Calculated properties

near-interface V_Si in the Si(001)/SiO2 system, interface model 3, 3.3 Å into the Si from interface 2, at a site bonded to 4 Si by HISS (remark: one site in one model; a metastable level in HSE06; a nearby site is lower; a lower state of another sort isn't counted; the defect moves or rebonds away from this site; includes a wider rearrangement of the stack; the same calculation in HSE06 missed its lab check) => transition level above valence band of Si (0/-2) 1.18 eV, transition level above valence band of Si (-1/-2) 0.92 eV
interstitial H near the interface of Al2O3 on Si(001), 6.4 Å into the amorphous Al2O3 from interface 2, the lower (001) face of Si against Al2O3, bonded to 1 O at charge +1, bonded to 2 Al at charge -1 by HISS (remark: one site in one model; the same calculation in HSE06 missed its lab check) => transition level above valence band of Si (+1/-1) 1.14 eV
missing N atom near the interface of a Si3N4 film on Si(001), 0.3 Å into the amorphous Si3N4 from interface 1, at a site bonded to 3 Si by r²SCAN (remark: one site in one model; the carrier is trapped on other atoms nearby; the defect moves or rebonds away from this site; not converged with the cell's size; the same calculation in HSE06 missed its lab check) => transition level above valence band of Si (0/-1) 0.27 eV
interstitial hydrogen near the interface between Si4O5N2 and Si(001), 2.5 Å into the Si from interface 2, bonded to 2 Si at charge +1, bonded to 1 Si at charge -1 by HSE (remark: one site in one model; its depth differs with its charge; this method missed its lab check) => transition level above valence band of Si (+1/-1) 0.72 eV, transition level below conduction band of Si (+1/-1) 0.40 eV, transition level above valence band of amorphous Si4O5N2 (+1/-1) 2.93 eV, transition level below conduction band of amorphous Si4O5N2 (+1/-1) 3.07 eV
H_i near the interfaces of the HfO2/SiO2/Si(110) stack, 2.7 Å into the amorphous SiO2 from interface 3, the second interface of SiO2 with HfO2, bonded to 1 O at charge +1, bonded to 1 Hf at charge -1 by HSE (remark: one site in one model; one charge is only metastable; its depth differs with its charge; this method missed its lab check) => transition level above valence band of Si (0/-1) -0.02 eV, transition level below conduction band of Si (0/-1) 1.14 eV, transition level above valence band of amorphous HfO2 (0/-1) 2.57 eV, transition level below conduction band of amorphous HfO2 (0/-1) 2.98 eV, transition level above valence band of amorphous SiO2 (0/-1) 3.40 eV, transition level below conduction band of amorphous SiO2 (0/-1) 4.07 eV
missing O atom near the interface of a HfO2 film on Si(001), 2.6 Å into the amorphous HfO2 from interface 2, the lower (001) face of Si against HfO2, at a site bonded to 3 Hf by TASK (remark: one site in one model; one charge is only metastable; the glass itself may hold the carrier; the same calculation in HSE06 missed its lab check) => transition level above valence band of Si (+1/0) 1.56 eV
V_O near an interface of Hf0.5Zr0.5O2/SiO2/Si(001), 0.4 Å into the amorphous SiO2 from interface 3, the second interface of SiO2 with Hf0.5Zr0.5O2, at a site bonded to 1 Hf + 1 Si + 1 Zr by r²SCAN (remark: one site in one model; one charge is only metastable; not converged with the cell's size; the same calculation in HSE06 missed its lab check) => transition level above valence band of Si (+2/0) -0.46 eV, transition level above valence band of Si (+1/0) -1.41 eV